{"compound": "cubic perovskite CsMgCl₃", "space_group": "Pm-3m", "system": "at 1 GPa", "method": "DFT (r2SCAN)", "volume [Å³ per atom]": 26}
{"compound": "In₂GaBSb₂As₂", "space_group": "Pmm2", "method": "LAK", "computed band gap [eV]": 0.0}
{"compound": "ScRhCu₂", "space_group": "P4/mmm", "method": "DFT (PBEsol)", "remark": "doubtful", "electron-phonon coupling constant λ": 0.097}
{"compound": "MnNiPtAl", "space_group": "F-43m", "method": "r2SCAN+rVV10", "volume [Å³ per atom]": 13}